DFT results

## Ba3LaAu4 (P4/mmm)
PBEsol results
formation enthalpy: -0.68 eV per atom